{"formula": "Mo3Ge2N2", "sg": "P-6m2, #187", "xc": "r2SCAN", "formation energy [eV per atom]": -0.18}
{"formula": "CsNa2AlO3", "sg": "C2/m, #12", "xc": "r2SCAN", "formation energy [eV per atom]": -2.16}